crystal & case & method & remark & shortest Mo–Ir interatomic distance [angstrom] & nearest-neighbor Mo-Mo distance (shortest) [angstrom] & QTAIM (Bader) atomic charge of the Mo solute [e] & additional expansion perpendicular to the boundary plane vs. the clean boundary [angstrom] \\
\hline
Mo at the Σ9 symmetric tilt GB in fcc Ir with boundary plane (114) and tilt axis [11̄0] & substituting for Ir, 3.19 solute atoms per nm² & r2SCAN & a lower structure may exist & 2.64 & 2.72 & 1.07 & 0.00 \\